{"formula": "interstitial B at the Σ9 (221)[1-10] symmetric tilt grain boundary in CsCl-type NiAl", "case": "1.35 solute atoms per nm²", "xc": "RPBE", "remark": "not checked against measurements; a lower structure may exist", "E_seg at the most stable site vs. the same site type in bulk NiAl (negative if bound) [eV]": -1.66}